First-principles data

* lanthanum niobium oxide La2NbO5 in I4/m, La_Nb^{0} center, vs. pure elements, 32 atoms/cell: DFT-r2SCAN E_f 0.71 eV
* (100)-oriented cadmium sulfide surface in P4_2/mnm, thickness t = 10.6 Å: Stillinger-Weber (force field) specific surface energy 0.56 J/m2
* In7As5Sb2 in I-4m2: HISS theoretical largest gap near EF 0.431 eV, theoretical E_LUMO − E_HOMO 0.431 eV
* TbNiAl2 in Cmcm, (001) surface, 3.4 Å film: DFT-r2SCAN magnetic moment 1.64 μB/atom